Calculated properties

According to CCSD(T)//ωB97X-D3(BJ), the gas-phase dissociative ionization e⁻ + YPhCl2 → YCl2 + Ph⁺ + 2 e⁻ (remark: not checked against measurements) has a thermochemical threshold energy at 0 K of 11.76 eV.

According to HISS, N substituting for O near the a-SiO2/a-InGaZnO4 interface (6.3 Å into the a-InGaZnO4 from interface 2) (remark: one site in one model; a metastable level in HSE06; includes a wider rearrangement of the stack; an unsure charge correction; its depth differs with its charge; the same calculation in HSE06 missed its lab check) has a transition level above valence band of amorphous InGaZnO4 (+5/+4) of 2.23 eV and a transition level above valence band of amorphous InGaZnO4 (+4/+3) of 2.46 eV.